Compound & Symmetry & System & Method & Remark & Result \\
\hline
zinc-blende InP & F-43m & Be on In's site next to N on P's site, charge +2, Cs symmetry, atom: the defect's N, with 1 Be and 1 P as neighbours & r2SCAN meta-GGA & - & single-atom (Einstein) wavenumber (stiffest axis, with all other atoms held) 898 cm-1; single-atom (Einstein) wavenumber (middle axis, with all other atoms held) 375 cm-1; single-atom (Einstein) wavenumber (softest axis, with all other atoms held) 244 cm-1 \\
Ge-I & - & complex formed by an interstitial F atom and a substitutional N impurity ($\mathrm{F_{i}}$–$\mathrm{N_{Ge}}$), at the measured lattice, charge 0, C1 but nearly Cs symmetry, atom: the defect's F, with 1 Ge as neighbours & r2SCAN meta-GGA & the structure may be metastable in r2SCAN & single-atom (Einstein) wavenumber (stiffest axis, with all other atoms held) 563 cm-1; single-atom (Einstein) wavenumber (middle axis, with all other atoms held) 113 cm-1; single-atom (Einstein) wavenumber (softest axis, with all other atoms held) 86 cm-1 \\
h-BN & P6$_{3}$/mmc, no. 194 & complex formed by an interstitial H atom and an O atom occupying a N lattice site ($\mathrm{H_{i}}$–$\mathrm{O_{N}}$), at the measured lattice, charge 0, Cs symmetry, atom: the defect's H, with 1 B as neighbours & r2SCAN meta-GGA & - & single-atom (Einstein) wavenumber (stiffest axis, with all other atoms held) 2564 cm-1; single-atom (Einstein) wavenumber (middle axis, with all other atoms held) 1125 cm-1; single-atom (Einstein) wavenumber (softest axis, with all other atoms held) 1038 cm-1 \\
cubic diamond (C) & - & complex formed by an interstitial H atom and a substitutional N impurity ($\mathrm{H_{i}}$–$\mathrm{N_{C}}$), charge +1, C3v symmetry, atom: the defect's H, with 1 N and 1 C as neighbours & r2SCAN meta-GGA & - & single-atom (Einstein) wavenumber (stiffest axis, with all other atoms held) 2569 cm-1; single-atom (Einstein) wavenumber (middle axis, with all other atoms held) 1119 cm-1; single-atom (Einstein) wavenumber (softest axis, with all other atoms held) 1114 cm-1 \\
m-ZrO$_{2}$ & - & S atom occupying an O lattice site ($\mathrm{S_{O}}$), charge 0, at a 3-fold site of O, C1 symmetry, atom: the defect's S, with 4 Zr and 7 O as neighbours & RPBE at r2SCAN's lattice & - & single-atom (Einstein) wavenumber (stiffest axis, with all other atoms held) 473 cm-1 \\
cubic Sc2O3 & Ia-3 & Al on Sc's site next to Zr on Sc's site, charge -1, C1 symmetry, atom: the defect's Al, with 6 O as neighbours & RPBE at r2SCAN's lattice & - & single-atom (Einstein) wavenumber (stiffest axis, with all other atoms held, 80-site cell, one k-point) 429 cm-1 \\
2H-WSe$_{2}$ & - & complex formed by a vacancy on the Se sublattice and a Cl atom occupying a Se lattice site ($\mathrm{V_{Se}}$–$\mathrm{Cl_{Se}}$), 2H polytype, at the measured lattice, charge -1, Cs symmetry, atom: the defect's Cl, with 3 W as neighbours & HSE06 hybrid DFT & - & single-atom (Einstein) wavenumber (stiffest axis, with all other atoms held) 291 cm-1 \\
HfZrO$_{4}$ & Pc, no. 7 & complex formed by an Y atom occupying a Zr lattice site and a N atom occupying an O lattice site ($\mathrm{Y_{Zr}}$–$\mathrm{N_{O}}$), polar orthorhombic phase, Hf and Zr in alternate (001) planes, charge +3, at a 3-fold site of O, C1 symmetry, atom: the defect's N, with 2 O, 2 Hf and 1 Y as neighbours & r2SCAN meta-GGA & - & single-atom (Einstein) wavenumber (stiffest axis, with all other atoms held) 902 cm-1; single-atom (Einstein) wavenumber (middle axis, with all other atoms held) 799 cm-1; single-atom (Einstein) wavenumber (softest axis, with all other atoms held) 437 cm-1 \\
rhombohedral LaAlO3 & R-3c & Ca on La's site next to Si on Al's site, charge 0, C1 symmetry, atom: the defect's Si, with 6 O as neighbours & r2SCAN meta-GGA & - & single-atom (Einstein) wavenumber (stiffest axis, with all other atoms held) 490 cm-1; single-atom (Einstein) wavenumber (middle axis, with all other atoms held) 487 cm-1; single-atom (Einstein) wavenumber (softest axis, with all other atoms held) 475 cm-1 \\
wurtzite ZnO & P63mc & N on O's site next to S on O's site, charge -1, C1 symmetry, atom: the defect's N, with 4 Zn as neighbours & r2SCAN meta-GGA & - & single-atom (Einstein) wavenumber (stiffest axis, with all other atoms held) 628 cm-1; single-atom (Einstein) wavenumber (middle axis, with all other atoms held) 599 cm-1; single-atom (Einstein) wavenumber (softest axis, with all other atoms held) 590 cm-1 \\
c-Si & - & complex formed by an interstitial Ni atom and a substitutional Al impurity ($\mathrm{Ni_{i}}$–$\mathrm{Al_{Si}}$), charge -1, Cs symmetry, atom: the defect's Al, with 4 Si and 1 Ni as neighbours & RPBE at r2SCAN's lattice & - & single-atom (Einstein) wavenumber (stiffest axis, with all other atoms held, 64-site cell, one k-point) 417 cm-1 \\
sinoite (Si$_{2}$N$_{2}$O) & - & N-on-O antisite defect ($\mathrm{N_{O}}$), charge 0, Cs symmetry, atom: the defect's N, with 2 Si as neighbours & HSE06 at r2SCAN's lattice & - & single-atom (Einstein) wavenumber (stiffest axis, with all other atoms held) 1007 cm-1 \\
zinc-blende GaP & F$\bar{4}$3m, no. 216 & complex formed by a vacancy on the Ga sublattice and a Si atom occupying a Ga lattice site ($\mathrm{V_{Ga}}$–$\mathrm{Si_{Ga}}$), charge 0, Cs symmetry, atom: the defect's Si, with 4 P as neighbours & r2SCAN meta-GGA & the ground state's spin is unsure; a nearby empty level may soften the modes too much & single-atom (Einstein) wavenumber (stiffest axis, with all other atoms held) 375 cm-1; single-atom (Einstein) wavenumber (middle axis, with all other atoms held) 359 cm-1; single-atom (Einstein) wavenumber (softest axis, with all other atoms held) 350 cm-1 \\
cubic Y2O3 & Ia-3 & N on O's site next to Si on Y's site, charge -2, C1 symmetry, atom: the defect's N, with 1 Si, 3 Y and 1 O as neighbours & r2SCAN meta-GGA & - & single-atom (Einstein) wavenumber (stiffest axis, with all other atoms held) 755 cm-1; single-atom (Einstein) wavenumber (middle axis, with all other atoms held) 426 cm-1; single-atom (Einstein) wavenumber (softest axis, with all other atoms held) 396 cm-1 \\
4H-SiC & - & complex formed by a Cl atom occupying a C lattice site and a B atom occupying a Si lattice site ($\mathrm{Cl_{C}}$–$\mathrm{B_{Si}}$), 4H polytype, charge -1, C1 symmetry, atom: the defect's B, with 3 C as neighbours & HSE06 at r2SCAN's lattice & - & single-atom (Einstein) wavenumber (stiffest axis, with all other atoms held) 758 cm-1 \\
β-Ga2O3 & C2/m & Si on Ga's site next to a vacancy of Ga, charge -2, at a 4-fold site of Ga, Ci but nearly C2h symmetry, atom: the defect's Si, with 6 O as neighbours & HSE06 at r2SCAN's lattice & - & single-atom (Einstein) wavenumber (stiffest axis, with all other atoms held) 631 cm-1 \\